Computed values

Nb2RuCo (P4/mmm, no. 123) by DFT-PBEsol (remark: not the ground state; doubtful) -> magnetic moment 0.38 μB per atom